First-principles data

compound & case & method & remark & stable charge state for E$_{F}$ at the electrode Fermi level [e] & Bader charge transfer from defect to electrode, in electrons gained by the electrode & Bader effective charge of the F atom (negative = electrons gained) [e] & length of the shortest bond formed by the F atom, with Hf [Å] \\
\hline
F_i in an m-HfO$_{2}$(010) stack with TiN(001) electrodes on both sides & host: monoclinic HfO$_{2}$, distance from electrode surface plane: 9.2 Å at interface 1, defects per unit area: 9.4×10¹³ cm⁻² & DFT-r2SCAN & one site in one model; the defect moves or rebonds away from this site & -1 & -0.44 & -0.80 & 2.12 \\